MN12-SX gives GaAl3SeTe5 (space group Pm) a computed band gap of 0.63 eV.